DFT results

a free-standing (110) film of 8 cation layers cut from monoclinic (P21/c) HfO2, bare by LDA on r²SCAN+rVV10 geometries (remark: not checked against measurements) => γ_surf (mean of both faces) 1.72 J m⁻², energy with respect to the bulk monoclinic (P21/c) phase 507.9 meV per cation, magnitude of the vacuum potential step across the slab 0.00 eV
a free-standing (-111) film of 5 cation layers cut from monoclinic (P21/c) Hf0.5Zr0.5O2, Hf and Zr in alternate planes, with 1 NH3 taken up on each face per 44 Å² cell by r²SCAN on r²SCAN+rVV10 geometries (remark: not checked against measurements) => γ_surf (mean of both faces, relative to the crystal and free NH3 at 0 K) 0.77 J m⁻², energy with respect to the bulk monoclinic (P21/c) phase and isolated NH3 at 0 K 211.5 meV per cation, [E(slab + n NH3) − E(bare slab) − n E(NH3)]/n -1.169 eV